Computed values

[RPBE on r2SCAN geometries] zirconium disilicide (ZrSi₂) (Cmcm), Ge-on-Si substitution, the lowest of the inequivalent sites (remark: not checked against measurements): solution energy (against bulk Ge and bulk Si) = 0.12 eV
[r2SCAN+rVV10] Zr₂Al₂O₇ glass, one Ne atom, at one cell's bottleneck, in a ring of 3 Al, 2 Zr and 5 O atoms, centred 1.2 Å from the nearest atom of the undisturbed glass, closest contact Ne to O 2.11 Å, at the transition state (remark: a learned potential made the glass; bonds of the glass change; counted from a lower form of the glass): Bader charge of Ne = -0.05 e, largest displacement of an atom of the glass = 1.08 Å, strain energy of the glass = 1.52 eV
[HSE06 ΔSCF] pseudomorphic Al₀.₂₅Ga₀.₇₅N/GaN(0001), Al atom (bonded to 4 N at 1.84 to 2.21 Å; 2.7 Å from the defect's centre; 0.8 Å into the Al0.25Ga0.75N from the interface at the Ga face (0001) of GaN) at an N vacancy (charge +3; 3.5 Å into the Al0.25Ga0.75N from the interface at the Ga face (0001) of GaN) in a stack (remark: atoms' shifts narrowly missed their lab check; one small model of the interface; the alloy is an ordered stand-in; the frozen core made Al's shifts 12% off in test molecules): core-level Al 2p binding-energy shift (relative to the same atom without the defect) = 1.56 eV
[optB88-vdW on rev-vdW-DF2 geometries] bare tetragonal SrTiO3(001), SrO-ended, ordered monolayer of the sulfonic acid C12H26O3S (R-SO3H → RSO3* + H*, R = dodecyl, H* on a surface anion), 4.95 molecules per nm², 3 per cell (remark: this kind of calculation missed its lab check; such changes were mostly too negative): change in work function on coating (the step in the vacuum level, with no band bending) = 2.02 eV
[DFT-HSE06] 2H-WSe2 (P63/mmc), P on Se's site, 2H polytype, at the measured lattice, charge 0, C3v symmetry: mean distance from P to 3 W neighbours (for the defect's P) = 2.393 Å
[rev-vdW-DF2 on r2SCAN+rVV10 geometries] a-C:H with a hydrogen content of 36 at.% (simulation cell C₉₆H₅₄), reaction C=C + NH3 → C(NH2)-CH of one molecule with one C=C bond, at one 1.35 Å bond picked for a low transition state and for a low product, with the attacked C bonded to 1 H and 2 C, and the double bond's other C to 1 H and 2 C at angles of 118° and 126° to the bond (remark: barely checked against measurements; the glass is a bond-switching model; probably about 0.2 eV too low, to judge by coupled cluster on molecules): transition-state energy (relative to the free gas and the empty glass) = 1.61 eV, activation barrier (from the molecule's lowest state beside the bond) = 2.00 eV
[DFT-HSE06] monoclinic HfO2 (P21/c), Ta on Hf's site next to Y on Hf's site, in its lowest form at each charge (remark: the supercell may bias an open shell's anisotropy; its two charges lie on unlike sites or axes; not checked against measurements): transition level above the valence band top at a hydrostatic volume change of -1.5% (0/-1) = 4.835 eV, transition level above the valence band top at a hydrostatic volume change of +1.5% (0/-1) = 4.756 eV, transition level above the valence band top at -2% biaxial strain in the (001) plane (0/-1) = 4.945 eV, transition level above the valence band top at +2% biaxial strain in the (001) plane (0/-1) = 4.672 eV, transition level above the valence band top at -1% strain under uniaxial stress along [100] (0/-1) = 4.839 eV, transition level above the valence band top at +1% strain under uniaxial stress along [100] (0/-1) = 4.733 eV
[DFT-r2SCAN] polar orthorhombic (Pca21) Hf0.5Zr0.5O2 with Sc on 12.5% of the cation sites and Mo on 6.25% of the cation sites, stress-free, one quasi-random Hf13Zr13Sc4Mo2O64 cell, single domain, axis 1 the long one and 3 along the polarization as counted from fluorite (remark: not checked against measurements): elastic constant C44 = 82 GPa, elastic constant C55 = 66 GPa, elastic constant C66 = 108 GPa
[ωB97M-V/SMD//B3LYP-D4] the first transition state in the aqueous cleavage of the Ga-N bond of Ga(OH)F(H2O)-NHGa(OH)2(H2O) (a cluster model of GaN) by HF, 3 further explicit waters, etchant at 1 mol/L, a path on which the metal first binds the new group; at this point: Ga-F forms: Ga-N Wiberg bond order (bond to the leaving group) = 0.56, intrinsic atomic orbital charge on the central Ga = 1.40 e, intrinsic atomic orbital charge on the leaving N = -0.95 e, Ga-F Wiberg bond order (forming bond) = 0.09
[ωB97M-V/SMD//B3LYP-D4 with no outer waters] [Ge(C₂O₄)₂(OH)(H₂O)]- (solvent: water), octahedral, singlet, ligand bound by 4 carboxyl O; ligand, in any protonation state: oxalate: lowest Wiberg bond order from Ge to the ligand's carboxyl O = 0.48, highest Wiberg bond order from Ge to the ligand's carboxyl O = 0.51, Wiberg bond order from Ge to hydroxide = 0.72, Wiberg bond order from Ge to water = 0.38
[DFT-r2SCAN] migration of Mg along a Σ3 [1-10](111) symmetric tilt grain boundary in fcc-Al (remark: this method missed its lab check): energy of the substitutional Mg above the most stable state of Mg there = 0.00 eV, energy of the pair of substitutional Mg and a vacancy on Al sites above the most stable state of Mg there = 0.66 eV
[DFT-r2SCAN] 4H-carborundum (P6₃mc), O-on-C substitution paired with a C vacancy, on the hexagonal site of C and the quasi-cubic site of C, net spin 0 μB at charge 0 and 1 μB at charge -1, in a metastable form at charge 0 (remark: such values missed their lab check): emission width at 0 K (hole capture at charge -1) = 0.37 eV
[DFT (LDA)] zinc-blende-type GaN alloyed with Zn and Sn at cation fractions of 4.17% and 4.17%, respectively, stress-free, one quasi-random Ga44Zn2Sn2N48 cell (remark: not checked against measurements): energy relative to the wurtzite phase = 17.6 meV per formula unit
[RPBE//rev-vdW-DF2] reaction Ir(EtCp)* + O* → Ir* + cyclo[C(CH2CH3)(O)CHCHCHCH]* on Ir(100) (remark: this method puts whole depositions too far uphill): reaction energy (each species adsorbed separately) = 1.24 eV
[DFT-r2SCAN] elemental silicon (Si), substitutional C impurity paired with a substitutional N impurity, net spin 1 μB at charge 0 and 0 μB at charge -1 (remark: such values missed their lab check): relaxation energy (charge 0, from the geometry of charge -1) = 0.08 eV, Huang Rhys factor (charge 0, from the geometry of charge -1) = 2.3, effective phonon energy (charge 0, along the 0/-1 configuration coordinate) = 34 meV, relaxation energy (charge -1, from the geometry of charge 0) = 0.09 eV, Huang Rhys factor (charge -1, from the geometry of charge 0) = 2.4, effective phonon energy (charge -1, along the 0/-1 configuration coordinate) = 36 meV
[BEEF-vdW on rev-vdW-DF2 geometries] unpassivated (110) face of rutile-structured TiO₂, ordered monolayer of the thiol C11H25NS (R-SH → RS* + H*, R = 11-aminoundecyl, H* on a surface anion), 5.23 molecules per nm², 2 per cell (remark: this kind of calculation missed its lab check; sensitive to the slab's thickness; such changes were mostly too negative; not every molecule is bonded to the surface; protons moved, so the layer isn't quite the equation's product): change in work function on coating (the step in the vacuum level, with no band bending) = -0.31 eV
[DFT-PBEsol] α-cristobalite SiO2(101) with 4.9 single silanols per nm², band of the Si-O stretch of OH bonded to Si (mixed with the bend of OH bonded to Si; motion of the slab's own bonds; 8 modes per cell) at the reacting site before the step O-H* + SiPh(OMe)3 → O-SiPh(OMe)2* + MeOH, 1.6 nm² cell (remark: not checked against measurements; rough, from few k-points): infrared intensity (per cell, summed over both in-plane directions) = 960 km/mol
[r2SCAN+rVV10] Cl-covered GaN(10-10) at a coverage of 8.1 Cl atoms/nm², starting from the clean surface, 0.99 nm² cell (remark: a rebuilt layer, which a real surface needn't reach; from a provisional projection): mean ICOHP of the intact back bonds to N before the modification (lifted surface Ga bonded to 2 Cl of the added atoms) = -6.12 eV, mean ICOHP of the intact back bonds to N after the modification (lifted surface Ga bonded to 2 Cl of the added atoms) = -3.79 eV
[DFT-r2SCAN] dititanium nitride (Ti₂N) (P4₂/mnm), Sb-on-Ti substitution, rich limits set by the pure elements or spontaneous vacancies, ignoring other compounds (remark: not checked against measurements; may not be converged with the cell's size): solution energy (Ti-rich, Sb from bulk Sb) = 4.56 eV, solution energy (N-rich, Sb from bulk Sb) = 2.36 eV
[transition-state theory with Eckart tunneling on ωB97M-V//ωB97X-D3(BJ)] gas-phase conversion of SiBr₄ to SiBr₃SiCl₃ via silylation by SiHCl₃ with release of HBr (remark: not checked against measurements): log10 of the reaction probability per collision (100 °C, high-pressure limit) = -44.7, log10 of the reaction probability per collision (200 °C, high-pressure limit) = -36.4, log10 of the reaction probability per collision (300 °C, high-pressure limit) = -31.0, log10 of the reaction probability per collision (400 °C, high-pressure limit) = -27.1
[HSE06 (partly with r2SCAN force constants) + T-matrix and Boltzmann transport] aluminium nitride (AlN), Cr-on-Al substitution, neutral, 3 unpaired electrons, 1e20 defects/cm³, averaged over directions (remark: the same calculation in r2SCAN missed its lab check; leaves out scattering by the defect's spin or reorientation; from a small supercell, whose images affect the defect strongly; the force constants are rough): reduction of the lattice thermal conductivity at 300 K = 59 %, added thermal resistivity at 300 K = 4.2 m K/kW
[DFT-r2SCAN] amorphous indium-gallium oxide (1:1 In:Ga), O atom (neighbours Ga at 1.83 Å (which has 4 O), Ga at 1.86 Å (5 O), Ga at 2.05 Å (5 O); H at 2.28 Å; 2.28 Å from the defect) at interstitial H (charge -1; as H on metal; nearest metals Ga at 1.5 Å, Ga at 1.7 Å, Ga at 2.9 Å, In at 3.0 Å and In at 3.3 Å) (remark: not checked against measurements; a learned potential made the glass; usually not the lowest form at this charge; without the cell's charged background, about 0.2 eV higher per unit of positive charge; with the core hole its sign may differ): initial-state O 1s binding-energy shift (relative to its element's mean in the defect-free film) = -0.18 eV, initial-state O 1s binding-energy shift (relative to the same atom without the defect) = -0.34 eV
[rev-vdW-DF2] bare hexagonal La2O3(0001), ordered monolayer of the alcohol C10H5F17O (R-OH → RO* + H*, R = 1H,1H,2H,2H-perfluorodecyl, H* on a surface anion), 3.74 molecules per nm², 2 per cell (remark: this kind of calculation missed its lab check; includes a rearrangement of the surface): monolayer thickness (from the uncoated surface's top atom to the molecules', not counting H) = 13.4 Å
[DFT-r2SCAN] additional tin atom in an amorphous Si-rich SiN:H matrix with 13 atomic percent hydrogen, mean over cells' lowest sites (remark: not checked against measurements; the glass is a bond-switching model; charge or spin leaves the guest in some cells; a charge between them is left out, as it didn't stay on the guest; inside a band): transition level above valence band (+4/+2) = -0.71 eV